Simulation summary

Compound; Symmetry; Theory; Electron effective mass m* [m_e]
B5P2AsSb2; Imm2; OFR2; 0.39